Simulation summary

r²SCAN molecular dynamics gives one impact of a neutral 50 eV Ar atom on clean (100) surface of TiN (incident at 55° from the normal, on a line that passes 1.89 Å from N at the top and 1.72 Å from Ti 0.2 Å below the top, slab at 0 K, depths below the host's highest atom, negative above it) (remark: one trajectory, not a mean) a slab kinetic energy at 26.1 fs of 0.43 eV, a slab kinetic energy at 30.5 fs of 1.02 eV, a slab kinetic energy at 43 fs of 8.84 eV, a slab kinetic energy at 60.7 fs of 11.88 eV, a slab kinetic energy at 86.8 fs of 11.60 eV and a slab kinetic energy at 106.1 fs of 13.63 eV. r²SCAN molecular dynamics predicts that one impact of a neutral 25 eV Xe atom on Si(100)-(2×1) surface with all dimers doubly occupied by H (one per dimer atom) (0° incidence, line of flight 1.92 Å from Si located 1.2 Å under the top and 0.14 Å from Si located 2.5 Å under the top, surface temperature 0 K, depths relative to the host's highest atom, below positive) (remark: one trajectory, not a mean) has a slab kinetic energy at 1.3 fs of 0.00 eV, a slab kinetic energy at 11.6 fs of 0.00 eV, a slab kinetic energy at 22.3 fs of 0.02 eV, a slab kinetic energy at 33.1 fs of 0.03 eV, a slab kinetic energy at 44.1 fs of 0.07 eV and a slab kinetic energy at 55.1 fs of 0.38 eV.